Crystal	Symmetry	Method	Result
C10H15ClN4OSZn	P-1	r2SCAN+rVV10	nearest neighbours (O–H) 1.01 Å; nearest neighbours (C–H) 1.08 Å; nearest neighbours (C–N) 1.29 Å; nearest neighbours (N–N) 1.33 Å; nearest neighbours (C–S) 1.72 Å; nearest neighbours (Zn–O) 2.04 Å
Rb3CePr2S6	C2/m	r2SCAN+rVV10	nearest neighbours (Ce–S) 2.88 Å; nearest neighbours (Pr–S) 2.89 Å; nearest neighbours (Rb–S) 3.34 Å
YNiZn	Pmma	r2SCAN	nearest neighbours (Ni–Ni) 2.31 Å; nearest neighbours (Ni–Zn) 2.51 Å; nearest neighbours (Y–Ni) 2.77 Å
Hf4Zr3	P6_3/m	r2SCAN	nearest neighbours (Hf–Hf) 3.14 Å; nearest neighbours (Hf–Zr) 3.16 Å